formula	case	functional	remark	log10 of the uptake rate on Ru(0001) over that on Si3N4 (150 °C)	log10 of the uptake rate on Ru(0001) over that on Si3N4 (250 °C)	log10 of the uptake rate on Ru(0001) over that on Si3N4 (350 °C)
adsorbate-free Ru(0001) against non-crystalline Si3N4 with 4.3 NH2 and 4.3 NH per square nanometre	initial uptake of bis(ethylcyclopentadienyl)ruthenium after the inhibitor hexafluoroacetylacetone (enol) (100 Pa; a layer with a one-molecule gap in each cell wherever it stays), precursor at 10 Pa	transition-state theory on rev-vdW-DF2//r²SCAN+rVV10 (no better than guessing on published processes)	this method missed its lab check on sticking probabilities; first steps on ideal surfaces, not a film's selectivity; one patch of a glass that a learned potential made; the slab has a lower form; this approach missed its lab check on selectivity; uptake on Ru(0001) may be too high	22.5	19.2	16.9